DFT results

We ran r²SCAN+rVV10 on Ir2AlGa (P4/mmm) (remark: doubtful: the cell and its end members may not have kept one structure) and found that its formation energy referenced to the Pm-3m phases of IrGa and IrAl is 11.43 meV atom⁻¹.